With DFT-r2SCAN, we obtain for Pmc2₁ MgZnO₂ with an Ga-for-Mg substitution level of 3.12% (6.6×10²⁰ cm⁻³) (ordered alloy, periodic array of neutral dopants, at the undoped r2SCAN lattice, site symmetry m) (remark: not checked against measurements) a mean nearest-neighbor distance of Ga of 1.878 Å, a shortest nearest-neighbor distance of Ga of 1.874 Å, a longest nearest-neighbor distance of Ga of 1.884 Å, a displacement of Ga from the lattice site of 0.01 Å and a mean nearest-neighbor distance of the replaced atom in the undoped host of 1.964 Å.
Calculations on diamond (Fd-3m) with Ga on 1.56% of the C sites (2.8×10²¹ cm⁻³) (periodic array of neutral dopants, at the undoped r2SCAN lattice, site symmetry -43m) with DFT-r2SCAN (remark: not checked against measurements) yield a mean nearest-neighbor distance of Ga of 1.782 Å, a displacement of Ga from the lattice site of 0.00 Å and a mean nearest-neighbor distance of the replaced atom in the undoped host of 1.541 Å.